With DFT-PBEsol, we obtain for the (110) facet of CrMn2Si (P4/mmm, tetragonal) (5.9 Å thick film) (remark: doubtful) a mean nearest-neighbour (NN) spacing of 2.375 angstrom, a vertical distance between the film's topmost and bottommost nuclei of 4.428 angstrom and a shortest interatomic distance of 2.341 angstrom.

Calculations on NaSr2O6I (Fm-3m, cubic) with DFT-PBEsol (remark: doubtful) yield a mean nearest-neighbour (NN) spacing of 2.131 angstrom.

With DFT-HSE06, we obtain for the (101) facet of Ca3Al2O6 (I4/mmm, tetragonal) (7.2 Å thick film) a mean nearest-neighbour (NN) spacing of 1.948 angstrom, a vertical distance between the film's topmost and bottommost nuclei of 6.946 angstrom and a shortest interatomic distance of 1.750 angstrom.

With DFT-HSE06, we obtain for the (11-20) facet of ZnAlAsSe (R3m, rhombohedral) (4.0 Å thick film) a mean nearest-neighbour (NN) spacing of 2.382 angstrom, a vertical distance between the film's topmost and bottommost nuclei of 2.527 angstrom and a shortest interatomic distance of 2.367 angstrom.

With DFT-r2SCAN, we obtain for the (100) surface of MgAg2Cu (I4/mmm) (4.0 Å film) a mean nearest-neighbour (NN) spacing of 2.653 angstrom, a vertical distance between the film's topmost and bottommost nuclei of 2.752 angstrom and a shortest interatomic distance of 2.653 angstrom.

Calculations on the (10-10) facet of Ti6PtGe2 (P-62m, hexagonal) (6.2 Å thick film) with DFT-r2SCAN yield a mean nearest-neighbour (NN) spacing of 2.615 angstrom, a vertical distance between the film's topmost and bottommost nuclei of 4.622 angstrom and a shortest interatomic distance of 2.538 angstrom.

Calculations on the (10-10) facet of epsilon-Fe3Ge (13.1 Å thick film) with DFT-PBEsol yield a mean nearest-neighbour (NN) spacing of 2.447 angstrom, a vertical distance between the film's topmost and bottommost nuclei of 11.69 angstrom and a shortest interatomic distance of 2.361 angstrom.

Calculations on a sheet of SnFBr (P21/m, monoclinic) (N = 2 layers) with r2SCAN+rVV10 yield a mean nearest-neighbour (NN) spacing of 2.380 angstrom, a z_max − z_min of the atomic positions of 9.021 angstrom and a mean spacing of neighbouring layers of 5.609 angstrom.

Calculations on the (0001) surface of Ti6Sn2O (P-3m1) (4.7 Å film) with DFT-r2SCAN yield a mean nearest-neighbour (NN) spacing of 2.264 angstrom, a vertical distance between the film's topmost and bottommost nuclei of 2.949 angstrom and a shortest interatomic distance of 2.059 angstrom.

Calculations on the (111) surface of Pd6BBi2 (Fm-3m) (4.8 Å film) with DFT-r2SCAN yield a mean nearest-neighbour (NN) spacing of 2.287 angstrom, a vertical distance between the film's topmost and bottommost nuclei of 2.652 angstrom and a shortest interatomic distance of 2.091 angstrom.

With DFT-r2SCAN, we obtain for the (100) surface of Cu5In (Cmmm) (7.6 Å film) a mean nearest-neighbour (NN) spacing of 2.504 angstrom, a vertical distance between the film's topmost and bottommost nuclei of 6.257 angstrom and a shortest interatomic distance of 2.435 angstrom.

With DFT-PBEsol, we obtain for a (010) film of AgCo2NiF8 (~10 Å thick, indexed on the ordered crystal's axes, outermost F replaced by Br) a mean nearest-neighbour (NN) spacing of 2.043 angstrom, a z_max − z_min of the atomic positions of 10.73 angstrom and a first-neighbor distance from a substitutional site to the film's host atoms of 2.400 angstrom.

Calculations on the (10-10) facet of Sc3Pt3CuGe2 (P-62m, hexagonal) (22.7 Å thick film) with DFT-r2SCAN yield a mean nearest-neighbour (NN) spacing of 2.572 angstrom, a vertical distance between the film's topmost and bottommost nuclei of 21.56 angstrom and a shortest interatomic distance of 2.505 angstrom.

With DFT-r2SCAN, we obtain for the (001) surface of NiAl3 (Pnma) (12.0 Å film) a mean nearest-neighbour (NN) spacing of 2.385 angstrom, a vertical distance between the film's topmost and bottommost nuclei of 10.32 angstrom and a shortest interatomic distance of 2.289 angstrom.

With DFT-PBEsol, we obtain for the (11-20) surface of TbAl2Ge2 (P-3m1) (8.4 Å film) a mean nearest-neighbour (NN) spacing of 2.600 angstrom, a vertical distance between the film's topmost and bottommost nuclei of 6.710 angstrom and a shortest interatomic distance of 2.522 angstrom.

With DFT-r2SCAN, we obtain for the (001) facet of Pt8PdAl2 (C2/m, monoclinic) (11.9 Å thick film) a mean nearest-neighbour (NN) spacing of 2.604 angstrom, a vertical distance between the film's topmost and bottommost nuclei of 11.17 angstrom and a shortest interatomic distance of 2.505 angstrom.

With DFT-r2SCAN, we obtain for the (10-10) facet of BaAu5 (P6/mmm, hexagonal) (8.0 Å thick film) a mean nearest-neighbour (NN) spacing of 2.844 angstrom, a vertical distance between the film's topmost and bottommost nuclei of 6.586 angstrom and a shortest interatomic distance of 2.658 angstrom.

Calculations on the (100) surface of V9Mo (C2/m) (12.2 Å film) with DFT-r2SCAN yield a mean nearest-neighbour (NN) spacing of 2.474 angstrom, a vertical distance between the film's topmost and bottommost nuclei of 10.74 angstrom and a shortest interatomic distance of 2.395 angstrom.

Calculations on a (010) film of Sc2Ni2Zn (~8 Å thick, indexed on the ordered crystal's axes, outermost Ni replaced by Ir) with DFT-PBEsol yield a mean nearest-neighbour (NN) spacing of 2.450 angstrom, a z_max − z_min of the atomic positions of 7.122 angstrom and a first-neighbor distance from a substitutional site to the film's host atoms of 2.294 angstrom.

With DFT-r2SCAN, we obtain for the (10-10) facet of Pd4Cu3Ga2 (P-3m1, trigonal) (7.2 Å thick film) a mean nearest-neighbour (NN) spacing of 2.495 angstrom, a vertical distance between the film's topmost and bottommost nuclei of 5.852 angstrom and a shortest interatomic distance of 2.401 angstrom.

With DFT-PBEsol, we obtain for the (010) facet of Na2ZrSe3 (C2/m, monoclinic) (6.0 Å thick film) a mean nearest-neighbour (NN) spacing of 2.678 angstrom, a vertical distance between the film's topmost and bottommost nuclei of 5.170 angstrom and a shortest interatomic distance of 2.463 angstrom.

Calculations on the (001) facet of W2Mo8Cr (C2/m, monoclinic) (13.4 Å thick film) with DFT-r2SCAN yield a mean nearest-neighbour (NN) spacing of 2.615 angstrom, a vertical distance between the film's topmost and bottommost nuclei of 12.43 angstrom and a shortest interatomic distance of 2.495 angstrom.

Calculations on the (001) facet of YZn2Ge2 (Cmcm, orthorhombic) (7.9 Å thick film) with DFT-PBEsol yield a mean nearest-neighbour (NN) spacing of 2.621 angstrom, a vertical distance between the film's topmost and bottommost nuclei of 6.248 angstrom and a shortest interatomic distance of 2.463 angstrom.

With DFT-r2SCAN, we obtain for the (100) facet of ordered In0.2Al0.8P0.2Sb0.8 (I-4, tetragonal) (4.8 Å thick film) a mean nearest-neighbour (NN) spacing of 2.635 angstrom, a vertical distance between the film's topmost and bottommost nuclei of 3.831 angstrom and a shortest interatomic distance of 2.415 angstrom.

Calculations on the (100) facet of ordered Sn0.5Ge0.5S0.5Se0.5 (Pmmn, orthorhombic) (6.0 Å thick film) with DFT-PBEsol yield a mean nearest-neighbour (NN) spacing of 2.681 angstrom, a vertical distance between the film's topmost and bottommost nuclei of 4.067 angstrom and a shortest interatomic distance of 2.614 angstrom.

Calculations on the (001) facet of Sn2HgBi2 (P-1, triclinic) (17.2 Å thick film) with DFT-PBEsol yield a mean nearest-neighbour (NN) spacing of 2.974 angstrom, a vertical distance between the film's topmost and bottommost nuclei of 16.19 angstrom and a shortest interatomic distance of 2.873 angstrom.

With DFT-r2SCAN, we obtain for the (110) surface of CaIr2Sn2 (P4/nmm) (6.5 Å film) a mean nearest-neighbour (NN) spacing of 2.679 angstrom, a vertical distance between the film's topmost and bottommost nuclei of 4.858 angstrom and a shortest interatomic distance of 2.559 angstrom.

With DFT-r2SCAN, we obtain for the (110) facet of Pt4PdZn5 (P4/mmm, tetragonal) (8.0 Å thick film) a mean nearest-neighbour (NN) spacing of 2.618 angstrom, a vertical distance between the film's topmost and bottommost nuclei of 6.239 angstrom and a shortest interatomic distance of 2.585 angstrom.

With DFT-HSE06, we obtain for the (001) facet of Y2Se3 (Fddd, orthorhombic) (12.1 Å thick film) a mean nearest-neighbour (NN) spacing of 2.778 angstrom, a vertical distance between the film's topmost and bottommost nuclei of 10.17 angstrom and a shortest interatomic distance of 2.718 angstrom.

With DFT-r2SCAN, we obtain for the (10-10) surface of LaPdGa (P-62m) (6.2 Å film) a mean nearest-neighbour (NN) spacing of 2.742 angstrom, a vertical distance between the film's topmost and bottommost nuclei of 4.975 angstrom and a shortest interatomic distance of 2.643 angstrom.

Calculations on the (10-10) facet of wurtzite CdTe (P63mc, hexagonal) (11.9 Å thick film) with DFT-r2SCAN yield a mean nearest-neighbour (NN) spacing of 2.791 angstrom, a vertical distance between the film's topmost and bottommost nuclei of 9.904 angstrom and a shortest interatomic distance of 2.720 angstrom.

With DFT-r2SCAN, we obtain for the (010) facet of ordered Cd0.2Hg0.8Se0.2Te0.8 (Imm2, orthorhombic) (4.6 Å thick film) a mean nearest-neighbour (NN) spacing of 2.718 angstrom, a vertical distance between the film's topmost and bottommost nuclei of 2.985 angstrom and a shortest interatomic distance of 2.593 angstrom.